Simulation summary

Formula	Theory	Length of the breaking I-Si bond in the transition state [Å]	Absolute value of the transition-state imaginary frequency, frozen slab [cm-1]	Transition-state net Bader charge of the adsorbate [e]	Zero-point energy correction to the forward activation energy [eV]
the reaction cyclo[CH(SiI)CHCHCHCH]* → cyclo[CH(Si)CHCHCHCH]* + I* on Si/Ti-terminated C54-TiSi2(131) (axes a < b < c)	rev-vdW-DF2	4.20	4	-1.74	-0.01